Simulation summary

Q: What does r2SCAN+rVV10 give for La2Si2O7(011) (P21/c)/LaAlO3(10-14) (R-3c)?
A: The work of separation is 0.919 J/m², the shortest distance across is 2.31 Å and the interface dipole is -1.77 eV.

Q: What does r2SCAN+rVV10 give for NaBr(100) (Fm-3m)/CuInSe2(110) (I-42d), lattice match 3?
A: The work of separation is 0.198 J/m², the shortest distance across is 2.84 Å and the interface dipole is -0.781 eV.

Q: What does r2SCAN+rVV10 give for P-3m1 BaMg2As2(0001) on Pnma LaInO3(110)?
A: The work of separation is 1.46 J/m², the shortest distance across is 1.93 Å and the interface dipole is -0.581 eV.

Q: What does r2SCAN+rVV10 give for R-3m RbHoSe2(0001) on Fm-3m BaF2(111)?
A: The work of separation is 0.266 J/m², the shortest distance across is 2.95 Å and the interface dipole is -0.982 eV.

Q: What does r2SCAN+rVV10 give for SiC(111)B (F-43m)/GaN(10-10) (P63mc)?
A: The work of separation is 3.13 J/m² and the shortest distance across is 1.61 Å.

Q: What does r2SCAN+rVV10 give for Pt(111) (Fm-3m)/Bi4Se3(0001) (R-3m), lattice match 2?
A: The work of separation is 1.72 J/m², the shortest distance across is 2.66 Å and the contact potential is 1.33 eV.

Q: What does r2SCAN+rVV10 give for P-3m1 La2O3(0001) on I41/a SrMoO4(112)?
A: The work of separation is 1.11 J/m², the shortest distance across is 2.23 Å and the interface dipole is -0.493 eV.

Task: estimate the r2SCAN+rVV10 result for Sn(100) (I41/amd)/BaPd(010) (Cmcm).
Answer: work of separation 1.27 J/m², shortest distance across 2.73 Å and contact potential 1.79 eV